Calculated properties

| crystal | system | theory | remark | result |
|---|---|---|---|---|
| α-cristobalite SiO2(101) with a single-silanol density of 4.9 nm⁻² | band of the antisymmetric C-H stretch of CH2 bonded to C and O (one mode per cell) at the reacting site after the step O-H* + SiMe3(OEt) → O-SiMe2(OEt)* + CH4, 1.6 nm² cell | DFT-PBEsol | not checked against measurements; the product may have lower forms | integrated IR absorption intensity per cell, polarised along the surface normal 0.0 km/mol |
| H-terminated Si(100)-(2×1) (one H per dimer atom) | band of the O-C stretch of CH3 bonded to O (mixed with the C-C stretch of CH2 bonded to C and Si; 3 modes per cell) at the reacting site after the step Si-H* + Si(nPr)(OMe)3 → Si-Si(nPr)(OMe)2* + MeOH, 1.2 nm² cell | r2SCAN+rVV10 | not checked against measurements; the product may have lower forms | integrated IR absorption intensity per cell, polarised along the surface normal 43 km/mol |
| β-Si3N4(0001) functionalized with NH2 at 6.0/nm² and NH at 6.0/nm² | band of the antisymmetric Si-C stretch of CH3 bonded to Si (mixed with the rock of CH3 bonded to Si; the lower in wavenumber of 2 such; one mode per cell) at the reacting site after the step N-H* + SiMe2(NMe2)2 → N-SiMe2(NMe2)* + HNMe2, 1.5 nm² cell | DFT-PBEsol | not checked against measurements; the product may have lower forms | integrated IR absorption intensity per cell, polarised along the surface normal 0.0 km/mol |
| hydroxylated α-Al2O3(1-102) surface with 4.1 terminal and 4.1 bridging OH groups per nm² | band of the bend of OH bonded to three Al (the 3rd highest in wavenumber of 4 such; one mode per cell) at the reacting site after the step O-H* + SiMe3(NMe2) → O-SiMe3* + HNMe2, 1.2 nm² cell | DFT-PBEsol | not checked against measurements; the product may have lower forms; rough, from few k-points | in-plane infrared intensity Ix + Iy per cell 74 km/mol |